DFT results

Q: What does PBEsol give for GaAl3N4 [P3m1, no. 156] (+0.75% [0001] uniaxial strain)?
A: The energy relative to the unstrained cell is 0.555 meV/atom and the uniaxial stress, positive in tension is 2.486 GPa.

Task: estimate the PBEsol result for In3Ga2P3Sb2 [R3m, no. 160] (+2% [1-100] uniaxial strain).
Answer: energy relative to the unstrained cell 2.494 meV/atom and uniaxial stress, positive in tension 1.502 GPa

Q: What does PET-OMAD-S (machine-learned potential) give for Si5CGe4 [I-4m2] (+2.4% shear strain between [110] and [001])?
A: The energy relative to the unstrained cell is 2.042 meV/atom and the shear stress is 1.499 GPa.

Task: estimate the vdW-DF-cx result for Hf2SnS4Se2 [P-3m1] (+1.8% shear strain between [0001] and [1-100]).
Answer: energy relative to the unstrained cell 0.204 meV/atom and shear stress 0.154 GPa

Q: What does PBEsol+D3(BJ) give for Mg2In2O5 [R3m, no. 160] (-1.5% [0001] uniaxial strain)?
A: The energy relative to the unstrained cell is 1.421 meV/atom and the uniaxial stress, positive in tension is -2.339 GPa.

Q: What does MACE-MPA-0 (machine-learned potential) give for MgAl2TiO6 [R3] (-1.2% uniaxial strain along [0001])?
A: The energy relative to the unstrained cell is 1.197 meV/atom and the uniaxial stress, positive in tension is -3.322 GPa.

Q: What does PBEsol give for Pt5Au [P4/mmm, no. 123] ((001) biaxial strain, ε = -2.4%) (remark: doubtful)?
A: The energy relative to the unstrained cell is 13.18 meV/atom.

Task: estimate the PBEsol result for SrAl4O7 [C2/c, no. 15] (-2% [010] uniaxial strain).
Answer: energy relative to the unstrained cell 2.500 meV/atom and uniaxial stress, positive in tension -2.993 GPa

Q: What does r2SCAN give for Cd2SSe [I41/amd] (-1.5% biaxial strain in the (001) plane)?
A: The energy relative to the unstrained cell is 4.443 meV/atom and the mean in-plane stress, positive in tension is -2.276 GPa.

Q: What does r²SCAN+D3(BJ) give for rhombohedral WS2 (-2.4% [1-100] uniaxial strain)?
A: The energy relative to the unstrained cell is 8.158 meV/atom and the uniaxial stress, positive in tension is -6.137 GPa.

Q: What does SCAN give for CdAlAsSe [R3m, no. 160] ((0001) biaxial strain, ε = -2%)?
A: The energy relative to the unstrained cell is 7.568 meV/atom and the mean in-plane stress, positive in tension is -2.361 GPa.

Q: What does PET-MAD-S 1.6 (machine-learned potential) give for B4N3As [P3m1, no. 156] ((0001) biaxial strain, ε = +1.2%)?
A: The energy relative to the unstrained cell is 2.739 meV/atom and the mean in-plane stress, positive in tension is 5.051 GPa.

Task: estimate the r2SCAN result for Sb2SO6 [C2/c, no. 15] ((010) biaxial strain, ε = -2.25%).
Answer: energy relative to the unstrained cell 2.487 meV/atom and mean in-plane stress, positive in tension -1.285 GPa

Q: What does PBEsol give for baddeleyite-type TaNO ((001) biaxial strain, ε = -1%)?
A: The energy relative to the unstrained cell is 3.753 meV/atom and the mean in-plane stress, positive in tension is -5.748 GPa.

Task: estimate the r2SCAN result for AgTaCl6 [R-3, no. 148] (+1.5% biaxial strain in (0001), no Poisson relaxation).
Answer: energy relative to the unstrained cell 1.252 meV/atom and mean in-plane stress, positive in tension 0.492 GPa

Q: What does Stillinger-Weber (force field) give for Hg2SeTe [R3m, no. 160] (+4.5% biaxial strain in (11-20), no Poisson relaxation)?
A: The energy relative to the unstrained cell is 38.17 meV/atom and the mean in-plane stress, positive in tension is 4.067 GPa.

Task: estimate the r²SCAN+rVV10 result for PbO [Pnma] (-3% biaxial strain in the (100) plane, other dimensions held).
Answer: energy relative to the unstrained cell 9.979 meV/atom

Task: estimate the SevenNet-0 (machine-learned potential) result for Pb2SnSe2Te [P-3m1, no. 164] (+4.5% biaxial strain in (10-10), no Poisson relaxation).
Answer: energy relative to the unstrained cell 33.27 meV/atom and mean in-plane stress, positive in tension 3.465 GPa

Q: What does rVV10 give for HfSe3 [P2_1/m, no. 11] (shear strain of +0.75% between the [100] and [010] directions)?
A: The energy relative to the unstrained cell is 0.114 meV/atom and the shear stress is 0.196 GPa.

Task: estimate the r2SCAN result for KAgSe [P4/nmm] (+3.6% shear strain between [001] and [110]).
Answer: energy relative to the unstrained cell 1.306 meV/atom and shear stress 0.447 GPa

Task: estimate the PET-OMAD-S (machine-learned potential) result for CsTiO6Cl [P312] (+2.4% biaxial strain in the (0001) plane, other dimensions held).
Answer: energy relative to the unstrained cell 13.45 meV/atom and mean in-plane stress, positive in tension 5.657 GPa

Task: estimate the PET-OMAD-S (machine-learned potential) result for GaAl4N5 [Imm2, no. 44] (+0.5% [100] uniaxial strain).
Answer: energy relative to the unstrained cell 0.217 meV/atom and uniaxial stress, positive in tension 1.367 GPa

Q: What does PET-OMAD-S (machine-learned potential) give for Nb8Ni3Ru [C2/m, no. 12] ((001) biaxial strain, ε = -2%)?
A: The energy relative to the unstrained cell is 8.072 meV/atom and the mean in-plane stress, positive in tension is -4.361 GPa.

Q: What does PBEsol give for 33R-SiC [R3m, no. 160] ((11-20) biaxial strain, ε = +0.5%)?
A: The energy relative to the unstrained cell is 0.879 meV/atom and the mean in-plane stress, positive in tension is 2.707 GPa.

Q: What does SevenNet-l3i5 (machine-learned potential) give for Tl3TeBr [C2/m, no. 12] (+3% biaxial strain in (100), no Poisson relaxation)?
A: The energy relative to the unstrained cell is 7.073 meV/atom and the mean in-plane stress, positive in tension is 0.875 GPa.

Task: estimate the GAM result for Mg3Zn3S2Te3Se [Cm, no. 8] (-2% [010] uniaxial strain).
Answer: energy relative to the unstrained cell 2.106 meV/atom and uniaxial stress, positive in tension -1.163 GPa

Q: What does PBEsol give for Be2Zn3CdSe2Te4 [C2, no. 5] (-2% [100] uniaxial strain)?
A: The energy relative to the unstrained cell is 1.490 meV/atom and the uniaxial stress, positive in tension is -0.937 GPa.

Q: What does SCAN+rVV10 give for chalcopyrite CdGeP2 [I-42d, no. 122] ((001) biaxial strain, ε = +0.5%)?
A: The energy relative to the unstrained cell is 0.318 meV/atom and the mean in-plane stress, positive in tension is 0.509 GPa.

Q: What does SevenNet-l3i5 (machine-learned potential) give for Pt2NiAl3 [R3m, no. 160] (+1% biaxial strain in (11-20), no Poisson relaxation)?
A: The energy relative to the unstrained cell is 1.829 meV/atom and the mean in-plane stress, positive in tension is 1.756 GPa.

Q: What does PET-OMat-S (machine-learned potential) give for HfFeNiSi2 [I-4m2, no. 119] (-1.6% [001] uniaxial strain)?
A: The energy relative to the unstrained cell is 2.302 meV/atom and the uniaxial stress, positive in tension is -3.424 GPa.

Task: estimate the GFN1-xTB (tight binding) result for SiGe [Imm2, no. 44] ((001) biaxial strain, ε = -0.8%).
Answer: energy relative to the unstrained cell 1.180 meV/atom and mean in-plane stress, positive in tension -0.980 GPa

Task: estimate the PBEsol result for sinoite (Si2N2O) ((010) biaxial strain, ε = -1.5%).
Answer: energy relative to the unstrained cell 5.352 meV/atom and mean in-plane stress, positive in tension -4.767 GPa